- Li2Pt(OH)6 [P21/c]: r2SCAN mean Bader basin volume V_Bader of Li 3.1 Å³, mean Bader basin volume V_Bader of Pt 12.7 Å³, mean Bader basin volume V_Bader of O 15.2 Å³, mean Bader basin volume V_Bader of H 1.9 Å³
- monoclinic Rb3SmY2S6 [C2/m, #12]: r²SCAN+rVV10 mean Bader basin volume V_Bader of Rb 27.2 Å³, mean Bader basin volume V_Bader of Sm 17.9 Å³, mean Bader basin volume V_Bader of Y 14.7 Å³, mean Bader basin volume V_Bader of S 33.3 Å³
- tetragonal Pt5Ge2 [P4/mmm, #123]: r2SCAN mean Bader basin volume V_Bader of Pt 17.5 Å³, mean Bader basin volume V_Bader of Ge 11.5 Å³
- monoclinic Cu6Zn3Ga [P2_1/m, #11]: r2SCAN mean Bader basin volume V_Bader of Cu 12.3 Å³, mean Bader basin volume V_Bader of Zn 12.2 Å³, mean Bader basin volume V_Bader of Ga 13.1 Å³
- MgMnUO6 [P42nm]: r²SCAN+U mean Bader basin volume V_Bader of Mg 4.7 Å³, mean Bader basin volume V_Bader of Mn 6.8 Å³, mean Bader basin volume V_Bader of U 14.0 Å³, mean Bader basin volume V_Bader of O 12.9 Å³
- rhombohedral MgHg3Cl8 [R-3m, #166]: r²SCAN+rVV10 mean Bader basin volume V_Bader of Mg 5.6 Å³, mean Bader basin volume V_Bader of Hg 19.5 Å³, mean Bader basin volume V_Bader of Cl 28.8 Å³
- monoclinic Nb4V2Ga3N3 [C2/c, #15]: r2SCAN mean Bader basin volume V_Bader of Nb 13.8 Å³, mean Bader basin volume V_Bader of V 10.0 Å³, mean Bader basin volume V_Bader of Ga 18.3 Å³, mean Bader basin volume V_Bader of N 10.0 Å³
- tetragonal La2RhCuAs2O2 [P-4m2, #115]: r2SCAN mean Bader basin volume V_Bader of La 19.7 Å³, mean Bader basin volume V_Bader of Rh 19.1 Å³, mean Bader basin volume V_Bader of Cu 13.4 Å³, mean Bader basin volume V_Bader of As 23.4 Å³, mean Bader basin volume V_Bader of O 13.6 Å³
- rhombohedral K2Mg(CO3)2 [R-3m, #166]: r2SCAN mean Bader basin volume V_Bader of K 17.0 Å³, mean Bader basin volume V_Bader of Mg 4.7 Å³, mean Bader basin volume V_Bader of C 3.2 Å³, mean Bader basin volume V_Bader of O 14.4 Å³
- YbCu2Mo3O12 [P21/m]: r²SCAN+U mean Bader basin volume V_Bader of Yb 12.5 Å³, mean Bader basin volume V_Bader of Cu 10.2 Å³, mean Bader basin volume V_Bader of Mo 10.4 Å³, mean Bader basin volume V_Bader of O 14.9 Å³
- trigonal CoTeS [P3m1, #156]: r²SCAN+rVV10 mean Bader basin volume V_Bader of Co 10.4 Å³, mean Bader basin volume V_Bader of Te 25.6 Å³, mean Bader basin volume V_Bader of S 20.1 Å³
- WN2 [P6422]: r2SCAN mean Bader basin volume V_Bader of W 13.5 Å³, mean Bader basin volume V_Bader of N 22.6 Å³
- monoclinic Tl3BiSc2Te6 [C2/m, #12]: r²SCAN+rVV10 mean Bader basin volume V_Bader of Tl 31.5 Å³, mean Bader basin volume V_Bader of Bi 26.0 Å³, mean Bader basin volume V_Bader of Sc 12.2 Å³, mean Bader basin volume V_Bader of Te 40.7 Å³
- tetragonal La2Ni4AuP3 [P-4m2, #115]: r2SCAN mean Bader basin volume V_Bader of La 19.4 Å³, mean Bader basin volume V_Bader of Ni 12.4 Å³, mean Bader basin volume V_Bader of Au 19.4 Å³, mean Bader basin volume V_Bader of P 17.8 Å³
- tetragonal Ni4PdAlAs [P4/mmm, #123]: r2SCAN mean Bader basin volume V_Bader of Ni 12.4 Å³, mean Bader basin volume V_Bader of Pd 17.5 Å³, mean Bader basin volume V_Bader of Al 6.0 Å³, mean Bader basin volume V_Bader of As 14.7 Å³
- orthorhombic CoIr3 [Pmm2, #25]: r2SCAN mean Bader basin volume V_Bader of Co 9.7 Å³, mean Bader basin volume V_Bader of Ir 14.9 Å³
- hexagonal YHfNi2P2 [P6_3/mmc, #194]: r2SCAN mean Bader basin volume V_Bader of Y 14.6 Å³, mean Bader basin volume V_Bader of Hf 13.0 Å³, mean Bader basin volume V_Bader of Ni 14.3 Å³, mean Bader basin volume V_Bader of P 18.7 Å³
- tetragonal Rb3MnCl7 [P4/mbm, #127]: r²SCAN+U+rVV10 mean Bader basin volume V_Bader of Rb 28.1 Å³, mean Bader basin volume V_Bader of Mn 8.2 Å³, mean Bader basin volume V_Bader of Cl 31.1 Å³
- Fe2ZrF8 [C2/m]: r²SCAN+U mean Bader basin volume V_Bader of Fe 10.1 Å³, mean Bader basin volume V_Bader of Zr 9.9 Å³, mean Bader basin volume V_Bader of F 14.6 Å³
- monoclinic Zn2(O2)F4 [C2/m, #12]: r²SCAN+rVV10 mean Bader basin volume V_Bader of Zn 8.9 Å³, mean Bader basin volume V_Bader of O 15.0 Å³, mean Bader basin volume V_Bader of F 13.2 Å³
- hexagonal Ba3YRu2O9 [P6_3/mmc, #194]: r2SCAN mean Bader basin volume V_Bader of Ba 22.8 Å³, mean Bader basin volume V_Bader of Y 11.7 Å³, mean Bader basin volume V_Bader of Ru 9.9 Å³, mean Bader basin volume V_Bader of O 13.2 Å³
- monoclinic V3CrIr6 [P2_1/m, #11]: r2SCAN mean Bader basin volume V_Bader of V 8.9 Å³, mean Bader basin volume V_Bader of Cr 9.5 Å³, mean Bader basin volume V_Bader of Ir 16.8 Å³
- tetragonal Sc2CoAl4Si2 [I4/mmm, #139]: r2SCAN mean Bader basin volume V_Bader of Sc 11.8 Å³, mean Bader basin volume V_Bader of Co 31.8 Å³, mean Bader basin volume V_Bader of Al 7.9 Å³, mean Bader basin volume V_Bader of Si 30.4 Å³
- Sc2ZnB6 [Pbam]: r2SCAN mean Bader basin volume V_Bader of Sc 9.5 Å³, mean Bader basin volume V_Bader of Zn 10.0 Å³, mean Bader basin volume V_Bader of B 9.6 Å³
- tetragonal Ba2Cu3O4Cl2 [I4/mmm, #139]: r²SCAN+U mean Bader basin volume V_Bader of Ba 24.8 Å³, mean Bader basin volume V_Bader of Cu 12.6 Å³, mean Bader basin volume V_Bader of O 13.8 Å³, mean Bader basin volume V_Bader of Cl 34.3 Å³
- tetragonal La2Rh4Sb3As [P-4m2, #115]: r2SCAN mean Bader basin volume V_Bader of La 22.1 Å³, mean Bader basin volume V_Bader of Rh 20.4 Å³, mean Bader basin volume V_Bader of Sb 22.0 Å³, mean Bader basin volume V_Bader of As 19.1 Å³
- Li4GaF7 [F-43m]: r2SCAN mean Bader basin volume V_Bader of Li 2.9 Å³, mean Bader basin volume V_Bader of Ga 6.6 Å³, mean Bader basin volume V_Bader of F 16.0 Å³
- rhombohedral Y3MnCo8 [R3m, #160]: r2SCAN mean Bader basin volume V_Bader of Y 14.1 Å³, mean Bader basin volume V_Bader of Mn 14.1 Å³, mean Bader basin volume V_Bader of Co 15.1 Å³
- Mg3Pd4Sn [I4/mmm]: r2SCAN mean Bader basin volume V_Bader of Mg 5.6 Å³, mean Bader basin volume V_Bader of Pd 23.7 Å³, mean Bader basin volume V_Bader of Sn 18.4 Å³
- NaFeNbS3 [P21/m]: r2SCAN mean Bader basin volume V_Bader of Na 9.4 Å³, mean Bader basin volume V_Bader of Fe 11.5 Å³, mean Bader basin volume V_Bader of Nb 12.6 Å³, mean Bader basin volume V_Bader of S 26.0 Å³
- Th3P4-type Ce3S4: r2SCAN mean Bader basin volume V_Bader of Ce 20.1 Å³, mean Bader basin volume V_Bader of S 25.8 Å³
- triclinic C13H20Br2O5 [P1, #1]: r²SCAN+rVV10 mean Bader basin volume V_Bader of C 7.4 Å³, mean Bader basin volume V_Bader of H 6.2 Å³, mean Bader basin volume V_Bader of O 14.4 Å³, mean Bader basin volume V_Bader of Br 37.2 Å³